First-principles data

## amorphous mixed oxide of indium, gallium and zinc in the atomic proportions 4:1:1, In atom (bonded to 6 O; 3.95 Å from the defect) at an O vacancy with one H 2.5 Å away (charge -1; as H on metal; the missing O was bonded to 4 In; the metals nearest to the vacant site are In at 1.9 Å, In at 2.0 Å, In at 2.0 Å, In at 2.4 Å and In at 3.7 Å)
HSE06 on r2SCAN geometries results
remark: such values missed their lab check, which had only other elements; a learned potential made the glass; the structure isn't a minimum in HSE06; it may ionize in a larger cell; metals trap two of the electrons, and in HSE06 such forms are almost never as stable as charge +1; includes a lasting rearrangement of the glass
quadrupole coupling C_Q of ¹¹⁵In: 113 MHz

## reaction Ru(CH2CHCHCH2)(PhEt)* → Ru(CH2CHCHCH)(PhEt)* + H* on Ru(0001), PhEt: ethylbenzene
rev-vdW-DF2 results
remark: this method puts whole depositions too far uphill; a bond is so stretched that an adsorbate may be little more than its pieces
reaction energy (each species adsorbed separately): -0.72 eV

## tungsten(IV) sulfide, primary knock-on tungsten atom, 2H, PKA with 6 S neighbours, 150 atoms, T = 0 K, r2SCAN+rVV10 lattice, direction [1 -0.71 -0.29 -0.73], 24° from the closest bond vector, passing 1.0 Å from the S atom 2.2 Å ahead, one run with E_PKA = 18.8 eV
r2SCAN molecular dynamics results
distance of the struck atom from its site (at 93.7 fs): 2.48 Å
distance of the struck atom from its site (at 143.96 fs): 3.06 Å
distance of the struck atom from its site (at 209.13 fs): 3.34 Å
distance of the struck atom from its site (at 313.54 fs): 3.22 Å
distance of the struck atom from its site (at 471.11 fs): 2.98 Å
distance of the struck atom from its site (at 704.22 fs): 3.08 Å

## pristine GaAs (110) facet, intact adsorbed O3, at a coverage of 0.74/nm²
r2SCAN on r2SCAN+rVV10 geometries results
remark: at best metastable, as a reacted form is lower; a bond of the surface opens
shift of the vacuum level by the adsorbate (relative to the adsorbate-free surface): 0.17 eV